Calculations on a surface C atom (bonded to 3 H, and to O of the adsorbate; 0.5 Å above the adsorbate-free surface's top heavy atom) beside reacted O2 (turned into CH3O2 (with CH3 from the slab, on Si)) on amorphous SiO2 with 4.1 Si-CH3 groups/nm² (coverage 0.69 per nm²) with PBEsol ΔSCF on r2SCAN+rVV10 geometries (remark: its lab check passed, but had no case like this; one small patch, and a learned potential made the glass; other products may be lower) yield a core-level C 1s binding energy (from the vacuum level of the adsorbate-free surface, calibrated to one measured line) of 291.73 eV.